Computed values

1. isolated slab with 6 metal-atom layers built from bulk P21/c Hf₀.₅Zr₀.₅O₂ in the (100) orientation, Hf and Zr ordered in alternating planes, 1 × (O → 2 F) per face per 27 Å² surface cell: r²SCAN on r²SCAN+rVV10 geometries (remark: not checked against measurements) unsigned vacuum potential jump ΔV_vac between opposite faces 0.01 eV